Calculated properties

Calculations on Si nitride Si-N scission by H2SO4 (Si(NH2)2F-NHSiH3 cluster, aqueous phase) (associative reaction path, 1 M etchant as a preformed complex, 3 added explicit waters) with LC-ωPBE-D3(BJ)/SMD//B3LYP-D4 (remark: this method missed its lab check; in ωB97M-V/SMD it lies below a neighboring minimum, so is no barrier from that side) yield a G_rel of the 2nd TS (H transfer, 25 °C, reference: reactants at infinite separation) of -36.9 kJ mol⁻¹, a Gibbs free energy of TS3 (H transfer) relative to the separated reactants at 25 °C of -56.4 kJ mol⁻¹ and a relative Gibbs energy of TS5 (H transfer, 25 °C, separated reactants = 0) of -81.0 kJ mol⁻¹.
Calculations on the cleavage of the Ge–O bond by HCl in water for the GeH2(SiH3)-OH cluster model of SiGe (associative reaction path, 1 M etchant as a preformed complex, 3 added explicit waters) with r2SCAN-D4/SMD//B3LYP-D4 (remark: this method missed its lab check; no saddle was found, so a constrained structure stands in for it; in ωB97M-V/SMD it lies below a neighboring minimum, so is no barrier from that side) yield a ΔG of TS2 vs. separated reactants (Ge–O cleavage, 25 °C) of 2.6 kJ mol⁻¹.
Calculations on the aqueous cleavage of the Si-N bond of Si(OH)2-NH in the ring Si(OH)2NH(SiH2NH) (a cluster model of silicon nitride) by water (model with 3 extra explicit waters, reacting associatively in pure water) with ωB97M-V/SMD//B3LYP-D4 (remark: this method missed its lab check; in ωB97M-V/SMD it lies below a neighboring minimum, so is no barrier from that side) yield a free energy at 25 °C of the transition state TS2 for Si–N cleavage with 3-fold H transfer relative to the reactants at infinite separation of 31.4 kJ mol⁻¹.
Calculations on the aqueous cleavage of the Ga-P bond of Ga(OH)2(H2O)-PH2 (a cluster model of GaP) by acid hydrolysis with H3O⁺ (6 further explicit waters, etchant at 1 mol/L, hydrolysis) with PBE0-D3(BJ)/SMD//B3LYP-D4 (remark: this method missed its lab check; in ωB97M-V/SMD it lies below a neighboring minimum, so is no barrier from that side; includes the metal's uptake of water; the metal may hold too few waters) yield a ΔG of TS2 vs. separated reactants (Ga–P cleavage, 25 °C) of -11.1 kJ mol⁻¹.
With PBE0-D3(BJ)/SMD//B3LYP-D4, we obtain for the aqueous cleavage of the Al-As bond of AlCl2(H2O)-AsH2 (a cluster model of AlAs) by acid hydrolysis with H3O⁺ (3 further explicit waters, etchant at 1 mol/L, hydrolysis) (remark: this method missed its lab check; in ωB97M-V/SMD it lies below a neighboring minimum, so is no barrier from that side; includes the metal's uptake of water; the metal may hold too few waters) a ΔG of TS2 vs. separated reactants (Al–As cleavage, 25 °C) of -47.2 kJ mol⁻¹.
With ωB97M-V/SMD//B3LYP-D4, we obtain for Si-Cl bond scission by HF in the halogen-etched Si model cluster SiH(SiH3)2-Cl in water (3 extra explicit H2O, [etchant] = 1 M, associative pathway) (remark: this method missed its lab check; in ωB97M-V/SMD it lies below a neighboring minimum, so is no barrier from that side) a Gibbs free energy ΔG at 25 °C of the second transition state, in which the Si–Cl bond breaks and H is transferred, referenced to infinitely separated reactants of -0.3 kJ mol⁻¹.
With r2SCAN-D4/SMD//B3LYP-D4, we obtain for the ethylenediamine-assisted hydrolysis of the Si–Si bond in the silicon cluster model Si(SiH3)F2-SiH3 in aqueous solution (3 extra explicit H2O, [etchant] = 1 M, associative pathway) (remark: this method missed its lab check; in ωB97M-V/SMD it lies below a neighboring minimum, so is no barrier from that side) a G_rel of the 2nd TS (H transfer, 25 °C, reference: reactants at infinite separation) of -25.9 kJ mol⁻¹.
Calculations on the aqueous cleavage of the Si-N bond of SiH(OH)2-NHSiH3 (a cluster model of silicon nitride) by water (helped by H3PO4) (3 further explicit waters, etchant at 1 mol/L, associative path) with ωB97M-V/SMD//B3LYP-D4 (remark: this method missed its lab check; in ωB97M-V/SMD it lies below a neighboring minimum, so is no barrier from that side) yield a G_rel of the 2nd TS (H transfer, 25 °C, reference: reactants at infinite separation) of 16.3 kJ mol⁻¹.
Calculations on F⁻ attack in aqueous solution that breaks the Si–Si bond of SiH(OH)-Si on a (100)-type edge of a ten-atom silicon cage passivated with hydrogen (3 extra explicit H2O, [etchant] = 1 M, associative pathway) with r2SCAN-D4/SMD//B3LYP-D4 (remark: this method missed its lab check; no saddle was found, so a constrained structure stands in for it) yield a ΔG(separated reactants → TS2) for Si–Si bond cleavage at 25 °C of 37.8 kJ mol⁻¹.
With DLPNO-CCSD(T)/CBS//B3LYP-D4 plus ωB97M-V/SMD solvation, we obtain for HF2⁻ attack on a SiH2(GeH3)-GeH3 cluster representing SiGe with Si–Ge bond rupture in aqueous medium (3 extra explicit H2O, [etchant] = 1 M, associative pathway) (remark: this method missed its lab check; no saddle was found, so a constrained structure stands in for it) a ΔG of TS2 vs. separated reactants (Si–Ge cleavage, 25 °C) of 83.2 kJ mol⁻¹.
With PBE0-D3(BJ)/SMD//B3LYP-D4, we obtain for the cleavage of the Nb–O bond by H3PO4 in water for the NbO(OH)2-ONbO(OH)2 cluster model of Nb2O5 (3 additional explicit water molecules, 1 M etchant, pathway in which the metal first binds the incoming group) (remark: this method missed its lab check; in ωB97M-V/SMD it lies below a neighboring minimum, so is no barrier from that side; includes the metal's uptake of water; the metal may hold too few waters; forms with a further bridge, which can be much lower, were left out) a G_rel of the 2nd TS (H transfer, 25 °C, reference: reactants at infinite separation) of -7.6 kJ mol⁻¹ and a relative Gibbs energy of TS4 (Nb-O bond breaking, 25 °C, separated reactants set to zero) of -5.3 kJ mol⁻¹.
Calculations on the aqueous cleavage of the Si-Br bond of Si(SiH3)3-Br (a cluster model of silicon after a halogen's etch) by HF (3 further explicit waters, etchant at 1 mol/L, associative path) with LC-ωPBE-D3(BJ)/SMD//B3LYP-D4 (remark: this method missed its lab check; no saddle was found, so a constrained structure stands in for it) yield a ΔG of TS2 vs. separated reactants (Si–Br cleavage, 25 °C) of 46.5 kJ mol⁻¹.
Calculations on Si-Ge bond breaking by F⁻(aq) in SiGe modeled as a SiH2F-GeH3 cluster (3 extra explicit H2O, [etchant] = 1 M, associative pathway) with DLPNO-CCSD(T)/CBS//B3LYP-D4 plus ωB97M-V/SMD solvation (remark: this method missed its lab check; in ωB97M-V/SMD it lies below a neighboring minimum, so is no barrier from that side) yield a Gibbs energy of the Si–O bond-forming transition state (TS2) at 25 °C measured from the reactants at infinite separation of 47.8 kJ mol⁻¹.
Calculations on the aqueous cleavage of the B-O bond of [B(OH)F2-OSiH3]⁻ (a cluster model of borosilicate glass) by HF (dissociative mechanism, 3 additional explicit waters, etchant concentration 1 mol/L) with ωB97M-V/SMD//B3LYP-D4 (remark: this method missed its lab check; no saddle was found, so a constrained structure stands in for it) yield a Gibbs energy of the B–F bond-forming transition state (TS2) at 25 °C measured from the reactants at infinite separation of 73.4 kJ mol⁻¹.
With r2SCAN-D4/SMD//B3LYP-D4, we obtain for the aqueous cleavage of the Si-N bond of Si(OH)3-NH2 (a cluster model of silicon nitride) by F⁻ (no further explicit waters, etchant at 1 mol/L, associative path) (remark: this method missed its lab check; in ωB97M-V/SMD it lies below a neighboring minimum, so is no barrier from that side; with so few waters the separated reactants lie too high, so the etchant seems too reactive) a ΔG of TS2 vs. separated reactants (Si–N cleavage, 25 °C) of -30.0 kJ mol⁻¹.
Calculations on the aqueous hydrolysis of the silicon model compound Si(SiH3)3-SiH3 at the Si-Si bond (extra explicit H2O: 3, medium: pure water, mechanism: direct with no adduct) with PBE0-D3(BJ)/SMD//B3LYP-D4 (remark: this method missed its lab check; in ωB97M-V/SMD it lies below a neighboring minimum, so is no barrier from that side) yield a Gibbs free energy of TS2 (2 H transfers) relative to the separated reactants at 25 °C of 132.0 kJ mol⁻¹.
With PBE0-D3(BJ)/SMD//B3LYP-D4, we obtain for the aqueous oxidation of the Ge-Ge bond of GeF3-GeH3 (a cluster model of germanium) by HO2⁻ (3 further explicit waters, etchant at 1 mol/L, multistep oxidation) (remark: this method missed its lab check; in ωB97M-V/SMD it lies below a neighboring minimum, so is no barrier from that side) a Gibbs energy of the Ge–O bond-forming transition state (TS2) at 25 °C measured from the reactants at infinite separation of -20.8 kJ mol⁻¹ and a Gibbs free energy change at 25 °C from the separated reactants to transition state 4 (in which 2 H transfers occur) of 3.1 kJ mol⁻¹.
Calculations on OH⁻ attack on a Si(NH2)3-NHCH3 cluster representing SiCN with Si–N bond rupture in aqueous medium (3 extra explicit H2O, [etchant] = 1 M, associative pathway) with PBE0-D3(BJ)/SMD//B3LYP-D4 (remark: this method missed its lab check; in ωB97M-V/SMD it lies below a neighboring minimum, so is no barrier from that side) yield a G_rel of the 2nd TS (H transfer, 25 °C, reference: reactants at infinite separation) of 40.0 kJ mol⁻¹ and a free energy of the third transition state (Si-N bond breaking) with respect to the isolated reactants at 25 °C of 24.0 kJ mol⁻¹.
With ωB97M-V/SMD//B3LYP-D4, we obtain for the NH3-aided aqueous reaction of water with the SiGe model cluster Ge(SiH3)(OH)2-SiH3 that breaks the Ge–Si bond (3 extra explicit H2O, [etchant] = 1 M, associative pathway) (remark: this method missed its lab check; the vibrations don't confirm a saddle) a ΔG of TS2 vs. separated reactants (Ge–Si cleavage, 25 °C) of 107.1 kJ mol⁻¹.
With PBE0-D3(BJ)/SMD//B3LYP-D4, we obtain for the Si–O bond-breaking reaction with two HF in aqueous etching of SiO2, modeled by the Si(OSiH3)F2-OSiH3 cluster (associative reaction path, 1 M etchant as a preformed complex, 3 added explicit waters) (remark: this method missed its lab check; in ωB97M-V/SMD it lies below a neighboring minimum, so is no barrier from that side) a Gibbs free energy of TS2 (2 H transfers) relative to the separated reactants at 25 °C of 44.1 kJ mol⁻¹.
Calculations on HF2⁻ attack on a Si(NH2)3-NHSi(CH3)3 cluster representing SiCN with Si–N bond rupture in aqueous medium (3 extra explicit H2O, [etchant] = 1 M, associative pathway) with r2SCAN-D4/SMD//B3LYP-D4 (remark: this method missed its lab check; in ωB97M-V/SMD it lies below a neighboring minimum, so is no barrier from that side) yield a G_rel of the 2nd TS (H transfer, 25 °C, reference: reactants at infinite separation) of 2.2 kJ mol⁻¹.
With PBE0-D3(BJ)/SMD//B3LYP-D4, we obtain for the cleavage of the Si–O bond by HF in water for the Si(OH)3-OSi(OSiH3)3 cluster model of SiO2 (3 extra explicit H2O, [etchant] = 1 M, associative pathway) (remark: this method missed its lab check; in ωB97M-V/SMD it lies below a neighboring minimum, so is no barrier from that side) a G_rel of the 2nd TS (H transfer, 25 °C, reference: reactants at infinite separation) of 23.9 kJ mol⁻¹.
Calculations on the aqueous cleavage of the Si-Si bond of SiH-Si across the dimer of a nine-atom cage cut from Si(100) and capped with H (a cluster model of silicon) by F⁻ (3 further explicit waters, etchant at 1 mol/L, associative path) with ωB97M-V/SMD//B3LYP-D4 (remark: this method missed its lab check; no saddle was found, so a constrained structure stands in for it) yield a ΔG(separated reactants → TS2) for Si–Si bond cleavage at 25 °C of 61.0 kJ mol⁻¹ and a TS3 free energy referenced to the free reactants (Si-O bond making, 25 °C) of 70.9 kJ mol⁻¹.
With DLPNO-CCSD(T)/CBS//B3LYP-D4 plus ωB97M-V/SMD solvation, we obtain for the aqueous cleavage of the Si-N bond of SiF3-NHSiH3 (a cluster model of silicon nitride) by F⁻ (no further explicit waters, etchant at 1 mol/L, associative path) (remark: this method missed its lab check; no saddle was found, so a constrained structure stands in for it; with so few waters the separated reactants lie too high, so the etchant seems too reactive) a ΔG of TS2 vs. separated reactants (Si–N cleavage, 25 °C) of 94.1 kJ mol⁻¹.
Calculations on the aqueous cleavage of the Si-F bond of SiH3-F by water (3 further explicit waters, in pure water, associative path) with PBE0-D3(BJ)/SMD//B3LYP-D4 (remark: this method missed its lab check; in ωB97M-V/SMD it lies below a neighboring minimum, so is no barrier from that side) yield a Gibbs free energy of TS2 (2 H transfers) relative to the separated reactants at 25 °C of 52.7 kJ mol⁻¹ and a G(TS3) − G(separated reactants) at 25 °C for Si–F bond breaking with 2 H transfers of 56.4 kJ mol⁻¹.
Calculations on the cleavage of the Sc–O bond by HF in water for the ScF2(H2O)-OSc(OH)2(H2O) cluster model of Sc2O3 (3 additional explicit water molecules, 1 M etchant, pathway in which the metal first binds the incoming group) with PBE0-D3(BJ)/SMD//B3LYP-D4 (remark: this method missed its lab check; in ωB97M-V/SMD it lies below a neighboring minimum, so is no barrier from that side; includes the metal's uptake of water; the metal may hold too few waters; forms with a further bridge, which can be much lower, were left out) yield a ΔG of TS2 vs. separated reactants (Sc–O cleavage, 25 °C) of -61.9 kJ mol⁻¹.
With ωB97M-V/SMD//B3LYP-D4, we obtain for the aqueous cleavage of the Si-N bond of SiF3-NH2 (a cluster model of silicon nitride) by H3PO4 (3 further explicit waters, etchant at 1 mol/L, associative path) (remark: this method missed its lab check; in ωB97M-V/SMD it lies below a neighboring minimum, so is no barrier from that side) a G_rel of the 2nd TS (H transfer, 25 °C, reference: reactants at infinite separation) of 16.8 kJ mol⁻¹.
Calculations on hydrolytic cleavage of the germanium–sulfur bond of the GeS2 model compound GeH2(OH)-SGeH3 by H2O in an aqueous medium (model with 3 extra explicit waters, reacting associatively in pure water) with ωB97M-V/C-PCM//B3LYP-D4 (remark: this method missed its lab check; no saddle was found, so a constrained structure stands in for it) yield a ΔG of TS2 vs. separated reactants (Ge–S cleavage, 25 °C) of 98.8 kJ mol⁻¹.
Calculations on HF2⁻ attack on a SiH3-GeH3 cluster representing SiGe with Si–Ge bond rupture in aqueous medium (3 extra explicit H2O, [etchant] = 1 M, associative pathway) with ωB97M-V/C-PCM//B3LYP-D4 (remark: this method missed its lab check; no saddle was found, so a constrained structure stands in for it) yield a ΔG of TS2 vs. separated reactants (Si–Ge cleavage, 25 °C) of 67.5 kJ mol⁻¹.
Calculations on the Si–H cleavage reaction of SiHF2-H with HF2⁻ in water (3 extra explicit H2O, [etchant] = 1 M, associative pathway) with ωB97M-V/SMD//B3LYP-D4 (remark: this method missed its lab check; in ωB97M-V/SMD it lies below a neighboring minimum, so is no barrier from that side) yield a ΔG‡ of TS2 (Si–F bond making with H transfer, 25 °C) measured from the separated reactants of 16.6 kJ mol⁻¹.
With ωB97M-V/SMD//B3LYP-D4, we obtain for the Zr-N bond-breaking reaction in wet etching of an oxidized zirconium nitride surface (modeled as the cluster Zr(OH)3-NHZr(OH)3) by aqueous H3PO4 (3 additional explicit water molecules, 1 M etchant, pathway in which the metal first binds the incoming group) (remark: this method missed its lab check; no saddle was found, so a constrained structure stands in for it; includes the metal's uptake of water; the metal may hold too few waters; forms with a further bridge, which can be much lower, were left out) a ΔG of TS2 vs. separated reactants (Zr–N cleavage, 25 °C) of -131.7 kJ mol⁻¹.
With PBE0-D3(BJ)/SMD//B3LYP-D4, we obtain for the aqueous cleavage of the Si-N bond of Si(NH2)2F-NHSiH3 (a cluster model of silicon nitride) by acid hydrolysis with H3O⁺ (4 further explicit waters, etchant at 1 mol/L, associative path) (remark: this method missed its lab check; in ωB97M-V/SMD it lies below a neighboring minimum, so is no barrier from that side) a G_rel of the 2nd TS (H transfer, 25 °C, reference: reactants at infinite separation) of -24.0 kJ mol⁻¹.